crystal; case; functional; remark; core-level Ga 2p3/2 binding energy (from the vacuum level of the adsorbate-free surface, calibrated to one measured line) [eV]
clean amorphous InGaZnO₄; "surface Ga atom (bonded to 3 O; 2.5 Å below the adsorbate-free surface's top heavy atom) beside reacted Si2H6 (split into H3OSi (with O from the slab, with no bond to the surface) and SiH3 (on O)), adsorbate coverage of 0.86 per nm²"; HSE06 ΔSCF on r²SCAN+rVV10 geometries; "its lab check passed, but had no case like this; one small patch, and a learned potential made the glass; its calibration, in a metal, may not carry over; other products may be lower"; 1122.99